First-principles data

We ran the Bethe-Salpeter equation (on r2SCAN's bands) on KVO3 in Pbcm and found that its BSE binding energy of the lowest singlet exciton is 2.112 eV, its splitting between the lowest singlet and the first non-dark singlet is 4 meV and its energy of the lowest singlet exciton relative to the lowest triplet is 372.6 meV.

When Nb2RuH in I4/mcm is calculated with PBEsol, the electron-phonon-coupling-weighted log-average phonon energy is 15.2 meV, the clean-limit London penetration depth is 73 nm, the ξ_0 (clean limit) is 17 nm, the relative spread of the superconducting gap Δ_k across the Fermi surface is 47 % and the twice the first moment of the Eliashberg function α²F(ω) is 608 meV².

When Zr7Zn in Cmm2 is calculated with PBEsol, the D_calc is 6.86 g/cc and the total density of states (TDOS) at E_F is 1.09 per eV per atom.

When CeRhPN in P4/nmm is calculated with r²SCAN, the ΔE_f is -1.4 eV per atom.